DFT results

At the GGA-PBEsol level, Sn2AuLi (P-3m1) (-0.5% uniaxial strain along [0001]) shows an average volume per atom of 21.9 A^3/atom.

At the PET-OMat-S (machine-learned potential) level, Zn2CdO3 (Cm) (+2.25% uniaxial strain along [100]) shows an average volume per atom of 13.9 A^3/atom.

At the SevenNet-l3i5 (machine-learned potential) level, AlBa2SbO6 (P4/mmm) shows an average volume per atom of 13.3 A^3/atom.

According to GGA-PBEsol, Si4C3Ge (Cm) (+2% uniaxial strain along [001]) has an average volume per atom of 12.6 A^3/atom.